First-principles data

Co₆Ni₂ScTi₃ in R3m / SOGGA (remark: doubtful: it includes the strain energy of another functional's geometry) / ΔH_mix relative to ScTi₃Co₈ (R3m) and ScTi₃Ni₈ (R3m) 39.13 meV atom⁻¹